Computed values

| Crystal | Space group | Functional | Result |
|---|---|---|---|
| EuIr2Si2 | I4/mmm | DFT (r2SCAN) | minimum Ir–Si interatomic distance 2.40 angstrom; minimum Eu–Si interatomic distance 3.18 angstrom |
| AgGaIBr3 | P1 | r2SCAN+rVV10 | minimum Ga–Br interatomic distance 2.35 angstrom; minimum Ga–I interatomic distance 2.55 angstrom; minimum Ag–Br interatomic distance 2.69 angstrom |
| rubidium magnesium indium bromide RbMgInBr4 | P21/m, #11 | r2SCAN+rVV10 | minimum Mg–Br interatomic distance 2.46 angstrom; minimum In–Br interatomic distance 3.20 angstrom; minimum Rb–Br interatomic distance 3.36 angstrom |
| La2CuAu3Al4 intermetallic | P-4m2, #115 | DFT (r2SCAN) | minimum Au–Al interatomic distance 2.55 angstrom; minimum Cu–Al interatomic distance 2.55 angstrom; minimum La–Al interatomic distance 3.37 angstrom |
| Co2GeAs | P21/c | DFT (r2SCAN) | minimum Co–As interatomic distance 2.29 angstrom; minimum Co–Ge interatomic distance 2.31 angstrom |
| titanium tin oxide Ti6Sn2O | I4/mmm, #139 | DFT (r2SCAN) | minimum Ti–O interatomic distance 2.14 angstrom; minimum Ti–Sn interatomic distance 2.89 angstrom |
| lithium cerium indium chloride LiCeIn2Cl6 | C2/m, #12 | r2SCAN+U | minimum Li–Cl interatomic distance 2.56 angstrom; minimum Ce–Cl interatomic distance 2.73 angstrom; minimum In–Cl interatomic distance 3.14 angstrom |
| lithium silver zinc fluoride LiAgZn2F6 | C2/c, #15 | DFT (r2SCAN) | minimum Li–F interatomic distance 1.84 angstrom; minimum Zn–F interatomic distance 1.88 angstrom; minimum Ag–F interatomic distance 2.44 angstrom |
| Cs2Hg2Te2S | C2/m | r2SCAN+rVV10 | minimum Hg–S interatomic distance 2.51 angstrom; minimum Hg–Te interatomic distance 2.83 angstrom; minimum Cs–S interatomic distance 3.38 angstrom |
| FrRb3Au4 intermetallic | R-3m, #166 | DFT (r2SCAN) | minimum Rb–Au interatomic distance 3.51 angstrom; minimum Fr–Au interatomic distance 3.64 angstrom |
| Ba5AgGa2 intermetallic | I4/mcm, #140 | DFT (r2SCAN) | shortest Ga–Ga bond length 2.51 angstrom; minimum Ba–Ga interatomic distance 3.50 angstrom; minimum Ba–Ag interatomic distance 3.70 angstrom |
| lithium cerium manganese selenide Li3Ce3MnSe8 | R-3m, #166 | DFT (r2SCAN) | minimum Mn–Se interatomic distance 2.67 angstrom; minimum Li–Se interatomic distance 2.82 angstrom; minimum Ce–Se interatomic distance 2.91 angstrom |
| Rb5AsSe4Cl2 | Amm2, #38 | r2SCAN+rVV10 | minimum As–Se interatomic distance 2.31 angstrom; minimum Rb–Cl interatomic distance 3.27 angstrom |
| Ni5Zn2Sn | I4/mmm | DFT (r2SCAN) | minimum Ni–Zn interatomic distance 2.46 angstrom; shortest Ni–Ni bond length 2.59 angstrom; minimum Ni–Sn interatomic distance 2.59 angstrom |
| Pd2Ag13 intermetallic | P-1, #2 | DFT (r2SCAN) | minimum Pd–Ag interatomic distance 2.83 angstrom; shortest Ag–Ag bond length 2.85 angstrom |
| potassium plutonium bromide K6PuBr8 | R-3, #148 | r2SCAN+rVV10 | minimum Pu–Br interatomic distance 3.00 angstrom; minimum K–Br interatomic distance 3.26 angstrom |
| C16H14MnN8 | P21/c, #14 | r2SCAN+rVV10 | minimum C–H interatomic distance 1.08 angstrom; minimum C–N interatomic distance 1.17 angstrom; shortest C–C bond length 1.38 angstrom; minimum Mn–N interatomic distance 2.18 angstrom |
| strontium nitride | Ia-3, #206 | DFT (r2SCAN) | minimum Sr–N interatomic distance 2.62 angstrom |
| strontium tungsten nitride Sr3WN4 | C2/c, #15 | DFT (r2SCAN) | minimum W–N interatomic distance 1.86 angstrom; minimum Sr–N interatomic distance 2.48 angstrom |
| Cs3NaW2O8 | P-3m1 | DFT (r2SCAN) | minimum W–O interatomic distance 1.77 angstrom; minimum Na–O interatomic distance 2.53 angstrom; minimum Cs–O interatomic distance 2.90 angstrom |
| SrAg3Zn2 intermetallic | Cmcm, #63 | DFT (r2SCAN) | minimum Ag–Zn interatomic distance 2.63 angstrom; minimum Sr–Ag interatomic distance 3.35 angstrom |
| TlCaTeBr | R3m, #160 | r2SCAN+rVV10 | minimum Ca–Br interatomic distance 2.99 angstrom; minimum Ca–Te interatomic distance 3.11 angstrom; minimum Tl–Te interatomic distance 3.22 angstrom |
| thallium indium actinium iodide TlIn2AcI6 | R3, #146 | r2SCAN+rVV10 | minimum Ac–I interatomic distance 3.25 angstrom; minimum In–I interatomic distance 3.43 angstrom; minimum Tl–I interatomic distance 3.43 angstrom |
| hemimorphite (Zn4Si2O7(OH)2·H2O) | - | DFT (r2SCAN) | minimum H–O interatomic distance 0.97 angstrom; minimum Si–O interatomic distance 1.62 angstrom; minimum Zn–O interatomic distance 1.94 angstrom |